Calculated properties

DFT (LDA) run on CsTiTe2 (C2/c, #15) finished: maximum atom-resolved spin moment = 1.207 Bohr magnetons